Computed values

Formula & System & Theory & Remark & Closest manganese–oxygen distance, charge state -2 [Å] & Distance of the Mn atom from the lattice site, charge -2 [Å] & Closest manganese–oxygen distance, charge state -3 [Å] & Distance of the Mn atom from the lattice site, charge -3 [Å] \\
\hline
tetragonal BTO & manganese-on-titanium substitution (Mn$_\text{Ti}$) & HSE & the perfect host is probably unstable at 0 K & 2.13 & 0.06 & 2.12 & 0.06 \\